Computed values

| formula | space group | case | functional | remark | result |
|---|---|---|---|---|---|
| 3C-SiC | F-43m | C-on-Si antisite defect complexed with a C-on-Si antisite defect, 3C polytype, charge +1, Cs symmetry, local vibrational mode: the 2nd highest of 5 | PBEsol at r²SCAN's lattice | may lie within the host's longitudinal optical band | harmonic wavenumber 984 cm-1 |
| reaction of H$_2$O$_2$ with GeF$_3$–OGe(OH)$_3$ (model compound for GeO$_2$) in water that cleaves the Ge–O linkage but not the reagent's O–O bond | - | explicit solvation by 3 further H2O, 1 mol dm⁻³ etchant, by an associative mechanism | ωB97M-V/SMD//B3LYP-D4 | this method missed its lab check | Gibbs energy barrier at 25 °C (largest rise from the reactants or any minimum reached first, even off the path) 46.6 kJ/mol; log10 of the Eyring rate per bond in s⁻¹ (25 °C, 1 mol/L of etchant) 4.6 |
| V_O–2F complex near the a-Al$_2$O$_3$/β-Ga$_2$O$_3$(-201) interface | - | 1.1 Å into β-Ga$_2$O$_3$ from interface 1 | HSE06 | one site in one model; includes a wider rearrangement of the stack; not checked against measurements | binding energy (positive if bound) relative to 2 separate atoms of interstitial F 4.5 Å into the β-Ga2O3 (Fermi level at the VBM of β-Ga2O3) 10.00 eV; binding energy (positive if bound) relative to 2 separate atoms of interstitial F 4.5 Å into the β-Ga2O3 (Fermi level at mid-gap of β-Ga2O3) 5.81 eV |
| H transfer to the surface (Si$_2$H$_6$* → SiH$_3$SiH$_2$* + H*) on the Si-terminated NbSi$_2$(10-12) slab with a preadsorbed Br layer of 6.5 atoms nm⁻² | - | 1.53 nm² surface supercell | harmonic transition-state theory on r²SCAN+rVV10//rev-vdW-DF2 | the same calculation in rev-vdW-DF2 missed its lab check on clean surfaces' barriers; the surface itself rearranges; an adsorbed state may be short-lived; the saddle has no imaginary mode on a rigid slab; DFT didn't follow the whole path | log10 of the forward rate constant in s⁻¹ (200 °C) 3.6; log10 of the forward rate constant in s⁻¹ (300 °C) 4.8; log10 of the forward rate constant in s⁻¹ (400 °C) 5.6 |